DFT results

Crystal, Case, Method, Remark, Result
the reaction cyclo[C(CH(CH2)2)CCHC(CH3)(O)CCH]* + O* → cyclo[C(CH(CH)(CH2))CCHC(CH3)(O)CCH]* + OH* on Ru(10-15), -, RPBE//rev-vdW-DF2, not checked against measurements, reaction energy for separately adsorbed reactants and products -0.05 eV
reaction MoO(PhEt)* → MoO* + PhEt* on Mo(321), PhEt: ethylbenzene, optB88-vdW//rev-vdW-DF2, this method puts whole depositions too far uphill, reaction energy for separately adsorbed reactants and products 0.05 eV
the reaction Ir(CH2CHCH2)(CO)3* + O* → Ir(CO)3* + CH2CH(CH2)O* on Ir(111), -, r2SCAN+rVV10//rev-vdW-DF2, this method puts whole depositions too far uphill; a bond is so stretched that an adsorbate may be little more than its pieces; a ligand is bound by another atom than usual, reaction energy for separately adsorbed reactants and products 0.04 eV
"bare Si(100), with buckled dimers (p(2×2))", "reaction MoCl5 → MoCl4* + Cl* (dissociative adsorption), 1.18 nm² cell", RPBE//r2SCAN+rVV10, not checked against measurements; its electronic state is in doubt; other bonds change too, reaction energy from separated reactants to product -2.78 eV
OH-terminated amorphous SiO₂ (4.1 OH nm⁻²), "reaction [C5H13O2Si]* + Mo(PhEt)2 → [C5H13O2Si]Mo(PhEt)* + PhEt (Mo(PhEt)2 = bis(ethylbenzene)molybdenum) at a full inhibitor layer of trimethoxy(propyl)silane (bound by Si(nPr)(OMe)3 + H* → SiC5H13O2* + CH4O; 2.8 per nm²), less one molecule per cell,, A = 1.45 nm² per cell", rev-vdW-DF2//r2SCAN+rVV10, not checked against measurements; one patch of a glass that a learned potential made; the slab has a lower form, ΔE_r for non-interacting reactants going to non-interacting products 2.05 eV
surface reaction Al(CH₃)F_ads → AlF_ads + CH₃_ads over Rh(111), -, optB88-vdW//rev-vdW-DF2, this method puts whole depositions too far uphill, reaction energy for separately adsorbed reactants and products -0.11 eV
MoONCl(ad) → MoON(ad) + Cl(ad) on β-Mo₂N(001) (Mo/N-terminated), -, optB88-vdW//rev-vdW-DF2, this method puts whole depositions too far uphill, reaction energy for separately adsorbed reactants and products 0.34 eV